formula & symmetry & functional & net spin moment [Bohr magnetons per atom] \\
\hline
Ni7Ga & I4/mmm & r²SCAN & 0.49 \\
Sr2Ag2CoO2Se2 & I4/mmm & LDA & 0.26 \\
HfVF$_6$ & I4/mmm & rSCAN & 0.00 \\
BaFePdP$_2$ & F222 & BLYP & 0.00 \\